Q: What does PBEsol on HSE06 geometries give for a N dopant on an O site adjacent to a Ti dopant on a Hf site (NO–TiHf) in ordered Hf<sub>0.5</sub>Zr<sub>0.5</sub>O<sub>2</sub> in Pc, #7 (polar orthorhombic phase, Hf and Zr in alternate (001) planes, charge 0, spin 1/2, on the O site with 2 Hf and 1 Zr at a mean 2.11 Å, about C1 symmetry, nucleus: Zr with 6 O at 2.02 to 2.27 Å and 1 N at 2.29 Å, 2.29 Å from the atom with the most spin) (remark: not checked against measurements; this charge is never the stable one)?
A: The quadrupolar coupling constant of ⁹¹Zr is -24.9 MHz.

Q: What does HSE06 give for a C dopant on an O site adjacent to a Si dopant on a Zr site (CO–SiZr) in m-ZrO<sub>2</sub> (charge -1, spin 1/2, on the O site with 4 Zr at a mean 2.21 Å, about C1 symmetry, nucleus: Zr with 6 O at 2.03 to 2.35 Å and 1 C at 2.35 Å, 2.35 Å from the atom with the most spin) (remark: this charge is never the stable one)?
A: The quadrupolar coupling constant of ⁹¹Zr is -34.8 MHz, the asymmetry of the EFG tensor is 0.78, the Voronoi atomic spin population ρ is 0.021 electrons, the integrated s spin density inside the atomic PAW sphere is 0.001 electrons, the p-orbital spin population in the atom's PAW sphere is 0.001 electrons and the d-projected spin magnetization within the atom's PAW sphere is 0.007 electrons.

Task: estimate the DD-PBE0 on HSE06 geometries result for an oxygen divacancy (VO–VO) in zircon (ZrSiO<sub>4</sub>) (charge -3, spin 1/2, about C1 symmetry, nucleus: Zr with 6 O at 2.20 to 2.68 Å and 1 Zr at 3.09 Å, with the most spin) (remark: not checked against measurements).
Answer: quadrupolar coupling constant of ⁹¹Zr 24.6 MHz